compound	symmetry	case	theory	remark	result
SrCuZnGe₂	-	thin (100)-oriented layer, about 9 Å thick (on the ordered crystal's own axes), with Cd for the outermost Zn	DFT (PBEsol)	-	near-Fermi-level density of states (DOS, window half-width ≈ 0.2 eV) 0.528 states/eV per atom
K₆InTe₄Cl	P6₃mc, No. 186	-	DD-PBE0	-	computed largest gap near E_F 3.541 eV; computed energy gap between occupied and unoccupied states 3.541 eV
Sc₄CNSe₂	P2/m, No. 10	neutral C monovacancy (V_C), 32-atom cell	DFT (r2SCAN)	-	near-Fermi-level density of states (DOS, window half-width ≈ 0.4 eV) 0.339 states/eV per atom
(001)-oriented Fe₃Pt₂Pd surface	P2/m, No. 10	13.0 Å film	PET-OMat-S (machine-learned potential)	-	surface energy 1.73 J/m2
MgPd₅Ga₂	I4/mmm, No. 139	neutral Pd monovacancy (V_Pd) (next to 4 Ga, 2 Mg and 6 Pd), 32-atom cell	DFT (r2SCAN)	-	average outward breathing displacement of the defect's nearest neighbours -0.045 Å; maximum change in position of a host atom 0.226 Å
ZrVN2	I41/amd	Fe substituting for V, 1 in 8	DFT (r2SCAN)	not the ground state	near-Fermi-level density of states (DOS, window half-width ≈ 0.4 eV) 0.484 states/eV per atom; spin polarization near the Fermi level 50.10 %; M_tot per cell 18.96 μ_B; highest spin magnetic moment among all atomic sites 3.408 μ_B
InGaAs2	I-42m	neutral Ga vacancy (site 2 of 2), 32-atom cell, from the pure elements	rev-vdW-DF2	doubtful: it includes the strain energy of another functional's geometry	defect formation enthalpy ΔH_f 2.70 eV
MgTa2N4	Cmcm	C substituting for N (next to 2 Mg and 2 Ta), 1 in 24	DFT (PBEsol)	-	M_tot per cell 1 μ_B; highest spin magnetic moment among all atomic sites 0.375 μ_B